in-diffusion of P at Mo/Si-terminated tetragonal MoSi<sub>2</sub>(110), 1.9 P atoms/nm², from the most stable surface site to the most stable site 2.15–4.3 Å below the surface / BEEF-vdW + harmonic transition-state theory on rescaled rev-vdW-DF2 geometries and vibrations (remark: not checked against measurements; a lower route may have been missed; the saddle leads to a state with a displaced host atom) / log₁₀(k/s⁻¹) at 200 °C -63.2 / log₁₀(k/s⁻¹) at 300 °C -50.1 / log₁₀(k/s⁻¹) at 400 °C -40.8